First-principles data

Q: What does harmonic transition-state theory on RPBE//rev-vdW-DF2 give for the reaction SiClN(C(CH3)(NCH3))(CH3)* → Me-amd* + SiCl* on Ru/Si-terminated CsCl-type RuSi(110) (Me-amd: N,N'-dimethylacetamidinate)?
A: The log10 of the forward rate constant in s⁻¹ (200 °C) is 5.9, the log10 of the forward rate constant in s⁻¹ (300 °C) is 7.1, the log10 of the forward rate constant in s⁻¹ (400 °C) is 7.9 and the log10 of the backward rate constant in s⁻¹ (300 °C, per site at unit coverages) is 9.8.

Task: estimate the harmonic transition-state theory on RPBE//rev-vdW-DF2 result for cyclo[C(CCH2)CHCH(O)CHCHCH]* + O* → cyclo[C(CCH)CHCH(O)CHCHCH]* + OH* on Mo(111).
Answer: log10 of the forward rate constant in s⁻¹ (200 °C, per site at unit coverages) 4.6, log10 of the forward rate constant in s⁻¹ (300 °C, per site at unit coverages) 6.1, log10 of the forward rate constant in s⁻¹ (400 °C, per site at unit coverages) 7.2 and log10 of the backward rate constant in s⁻¹ (300 °C, per site at unit coverages) 6.7

Q: What does harmonic transition-state theory on r²SCAN+rVV10//rev-vdW-DF2 give for the reaction BNB* → BN* + B* on Ru(0001) (remark: the same calculation in rev-vdW-DF2 missed its lab check on barriers)?
A: The log10 of the forward rate constant in s⁻¹ (200 °C) is -4.5, the log10 of the forward rate constant in s⁻¹ (300 °C) is -1.4, the log10 of the forward rate constant in s⁻¹ (400 °C) is 0.7 and the log10 of the backward rate constant in s⁻¹ (300 °C, per site at unit coverages) is 3.3.

Task: estimate the harmonic transition-state theory on rev-vdW-DF2 result for SiH3SiH2(ads) → SiH3(ads) + SiH2(ads) on Cu(111) (remark: this method missed its lab check on barriers).
Answer: log10 of the forward rate constant in s⁻¹ (200 °C) 11.3, log10 of the forward rate constant in s⁻¹ (300 °C) 11.6, log10 of the forward rate constant in s⁻¹ (400 °C) 11.8 and log10 of the backward rate constant in s⁻¹ (300 °C, per site at unit coverages) 11.2